Computed values

| compound | symmetry | system | method | remark | isotropic part of the ²⁹Si hyperfine tensor [MHz] | axial spin-dipolar term b of the ²⁹Si A-tensor (A∥ = a_iso + 2b) [MHz] |
|---|---|---|---|---|---|---|
| diamond cubic Si | Fd-3m | C on Si's site next to S on Si's site, charge +1, spin 1/2, about C3v symmetry, nucleus: Si with 4 Si at 2.35 to 2.36 Å, 4.01 Å from the atom with the most spin, mean of 3 alike | HSE | sensitive to the k-mesh; the isotropic part lacks core polarization | 4.63 | -0.37 |